Simulation summary

[r²SCAN+rVV10] cubic In3AlAs4 in P-43m: volume = 26.6 Å³/atom
[r2SCAN] TlHfO(AsO4) in Pna21, (100) surface: surface energy = 0.95 J/m2
[r2SCAN] rhombohedral Cu7Hf16N16Se12 in R3m: formation energy = -1.47 eV/atom
[r²SCAN+rVV10] orthorhombic SeO2 (selenium dioxide) in Pbca: density = 4.38 g/cm³, energy above competing phases = 48 meV/atom, cohesive energy = 3.50 eV/atom [experiment: SeO2 (downeyite, P42/mbc): density 4.15 g/cm³]